Calculated properties

rhombohedral GeTe | r2SCAN+D4 | sliding barrier ΔE_slide: 13.29 meV/Å²
Ta4SeS (space group P4mm) | rev-vdW-DF2 | sliding barrier ΔE_slide: 12.26 meV/Å² | interlayer slip barrier (harder-to-shear interface if there are two): 12.26 meV/Å²
HfTe3 (space group P21/m), (10-3) surface | r2SCAN+D4 | E_vac − EF: 4.89 eV
Bi4Sb3Te (space group Pm), (111) surface | r2SCAN+rVV10 | γ_surf: 0.42 J/m2
Ga2AlP3 (space group I-4m2), (101) surface | r2SCAN meta-GGA (remark: may be polar) | γ_surf: 1.28 J/m2
Nb15OsB16 (space group Cmm2), (010) surface | r2SCAN meta-GGA | γ_surf: 3.25 J/m2
ScHf3N4 (space group Pm-3m), dilute F dopant | r2SCAN meta-GGA | solution energy of F on the N site: -2.59 eV | N-site substitutional solution enthalpy of F at solute saturation: 2.70 eV | misfit volume of substitutional fluorine on the nitrogen sublattice: 3.7 Å3
Y3Al5O12 garnet, Ca dopant on an Y site (Ca_Y) | the study of a defect in DD-RSH-CAM (with r2SCAN's lattice and size correction) | donor level below the CBM (DD-RSH-CAM): 6.28 eV | defect acceptor level above the VBM (DD-RSH-CAM): 2.11 eV | DD-RSH-CAM energy separation between the deepest defect level and the nearer of the VBM and CBM: 2.11 eV
Pd3Te8 (space group R-3) | r2SCAN+rVV10 | shear modulus of elasticity: 31 GPa | E-modulus: 81 GPa
CaGaP (space group Pnma) | r2SCAN+rVV10 | formation energy per atom: -0.95 eV per atom
Mg2Pt5Ge (space group Pbam), (041) surface | r2SCAN meta-GGA | E_vac − EF: 4.76 eV
VSbO5 (space group C2/c) | r2SCAN+U | formation energy per atom: -1.94 eV per atom